4H-SiC, beryllium dopant on a silicon site paired with a vanadium dopant on a silicon site, 4H polytype, charge -2, spin 1/2, on the hexagonal site of Si and the quasi-cubic site of Si, about Cs symmetry, nucleus: Si with 4 C at 1.85 to 1.89 Å, 2.96 Å from the atom with the most spin, mean of 2 alike by DD-PBE0 on HSE06 geometries (remark: the isotropic part lacks core polarization) => Fermi-contact hyperfine coupling a for silicon-29 -28.8 MHz, A$_{dip}$(²⁹Si) (A∥ = A$_{iso}$ + 2A_dip) -1.51 MHz
the reaction SiH2I2* → SiHI2* + H* on Si-terminated CoSi2(111) precovered with 2.7 Me-amd per nm², 1.49 nm² cell, Me-amd: N,N'-dimethylacetamidinate by harmonic transition-state theory on r²SCAN+rVV10//rev-vdW-DF2 (remark: the same calculation in rev-vdW-DF2 missed its lab check on clean surfaces' barriers; the layer rearranges into a lower form than its reference; the layer rearranges into a higher form than its reference, and a lower one may exist; the layer has a lower arrangement that the search missed; the barrier may be too low, as DFT didn't follow the whole path) => lg(k$_{rev}$/s⁻¹) at 300 °C, site-normalised, unit coverages 2.5